{"formula": "HfFe5B2", "sg": "Immm, #71", "xc": "PET-OMat-S (machine-learned potential)", "average volume per atom [Å³ per atom]": 10.9}
{"formula": "LiGaSnSe4", "sg": "Aem2", "xc": "r2SCANh", "remark": "doubtful: it includes the strain energy of another functional's geometry", "ΔE relative to the I-4 configuration [meV/atom]": 51.58}
{"formula": "MnS6F2", "sg": "C2/m, #12", "xc": "LDA+U", "maximum site-projected spin moment [μ_B]": 4.216}
{"formula": "LaRuPtSi2", "sg": "P4/nmm, #129", "xc": "DFT-HSE06", "mean density of states in a window of roughly ±0.2 eV centred on E_F [states/eV per atom]": 0.310}
{"formula": "Mn2Ir3Ge", "sg": "P-3m1, #164", "case": "P = 6 GPa", "xc": "DFT-r2SCAN", "remark": "doubtful: two programs disagree under PBEsol", "spin polarisation near the Fermi level [%]": 99.84}
{"formula": "CsNaMnCl4Br2", "sg": "I-4m2, #119", "xc": "DFT-PBEsol", "magnetic moment [μB per atom]": 0.33}
{"formula": "GeSe2 (germanium diselenide)", "sg": "I-42d, #122", "case": "+2.4% isotropic strain within the (001) plane", "xc": "LAK", "average volume per atom [Å³ per atom]": 29.9}
{"formula": "Sc4SiSe2S", "sg": "Cmmm, #65", "xc": "DFT-HSE06", "calculated band gap E_g [eV]": 0.00}
{"formula": "Nb3Ru4In", "sg": "R-3m, #166", "xc": "DFT-HSE06", "mean density of states in a window of roughly ±0.2 eV centred on E_F [states/eV per atom]": 0.664, "G_H [GPa]": 69.69, "polycrystalline Young's modulus (Hill) [GPa]": 190.9, "elastic tensor component C11 [GPa]": 367.0, "elastic tensor component C12 [GPa]": 194.3, "elastic tensor component C13 [GPa]": 173.5}
{"formula": "BaCu2Ga2", "sg": "P4/nmm, #129", "xc": "DFT-PBEsol", "ΔH_f [eV atom⁻¹]": -0.23}
{"formula": "ZrAuSb", "sg": "Pnma", "xc": "DFT-PBEsol", "mean density of states in a window of roughly ±0.4 eV centred on E_F [states/eV per atom]": 0.436}
{"formula": "LuZnF5", "sg": "C2/c, #15", "xc": "PET-OMat-S (machine-learned potential)", "frequency of the lowest Γ-point optical mode (negative values denote imaginary frequencies) [cm-1]": 67.42}
{"formula": "In3Al4AsBi6", "sg": "R3m, #160", "case": "uniaxial strain ∥ [0001]: +1.6%, transverse dimensions constant", "xc": "GAM", "energy difference ΔE with respect to the unstrained lattice [meV/atom]": 1.645, "stress along the uniaxial loading direction (positive for tension) [GPa]": 0.906}
{"formula": "Cs4SnO4", "sg": "C2/m, #12", "xc": "DFT-PBEsol", "calculated lowest direct band-gap energy E_dir [eV]": 1.427}
{"formula": "GeNbF6", "sg": "Fm-3m, #225", "xc": "DFT-r2SCAN", "ΔH_f [eV atom⁻¹]": -2.70}
{"formula": "CuAg3Au3In3", "sg": "P3m1", "xc": "DFT (LDA)", "calculated band gap E_g [eV]": 0.00}
{"formula": "HgInAsSe", "sg": "R3m, #160", "case": "[1-100]–[11-20] shear strain: +2.25%", "xc": "PET-OMat-S (machine-learned potential)", "energy difference ΔE with respect to the unstrained lattice [meV/atom]": 0.949, "shear stress component [GPa]": 0.466}
{"formula": "MoAu5", "sg": "Cmmm", "xc": "BEEF-vdW", "remark": "not the ground state", "magnetic moment [μB per atom]": 0.47}
{"formula": "SrZrTeO6", "sg": "P312, #149", "xc": "DFT-PBEsol", "ΔH_f [eV atom⁻¹]": -2.44}
{"formula": "Hf4CoGa3", "sg": "Pmm2", "xc": "DFT (LDA)", "mean density of states in a window of roughly ±0.2 eV centred on E_F [states/eV per atom]": 0.632}
{"formula": "CdSn2O2I2", "sg": "C2/m, #12", "xc": "DFT-HSE06", "calculated lowest direct band-gap energy E_dir [eV]": 2.526}
{"formula": "MgRhSi2", "sg": "P2_1/m, #11", "xc": "PET-OMat-S (machine-learned potential)", "ΔH_f [eV atom⁻¹]": -0.47}
{"formula": "CsMg2Cd2As3", "sg": "P-4m2, #115", "xc": "DFT-PBEsol", "incompressibility [GPa]": 30}
{"formula": "ReAgF6", "sg": "R-3, #148", "xc": "DFT-r2SCAN", "magnetic moment [μB per atom]": 0.25}